## orthorhombic Cr(Se2O5)(HSeO3) [Pnma]
r²SCAN+U results
O 2p electron count per atom (filled states): 4.8
occupied O 2p band centre relative to the VBM: -3.44 eV